Simulation summary

With harmonic transition-state theory on r2SCAN+rVV10//rev-vdW-DF2, we obtain for the reaction Ru(EtCp)(dmpd)* → Ru(EtCp)* + dmpd* on Ru(10-15) (dmpd: 2,4-dimethylpentadienyl) (remark: the same calculation in rev-vdW-DF2 missed its lab check on barriers; the barrier may be far too high, as the path may not begin at the reactant's lowest pose) a log10 of the forward rate constant in s⁻¹ at 200 °C of 6.8, a log10 of the forward rate constant in s⁻¹ at 300 °C of 7.8, a log10 of the forward rate constant in s⁻¹ at 400 °C of 8.5, a log10(k_rev/s⁻¹) at 300 °C, per site at unit coverages of -15.5 and a log10 of the reactive sticking coefficient at 300 °C of 0.0.